Crystal & Space group & Case & Functional & Median optical transition energy [eV] & ΔE vs. the undeformed cell [meV per atom] & Uniaxial tensile stress (negative in compression) [GPa] \\
\hline
trigonal Bi2 O6 Sr1 & P-31m & +2% uniaxial strain along [11-20] & MS1 & 6.992 & 2.124 & 2.236 \\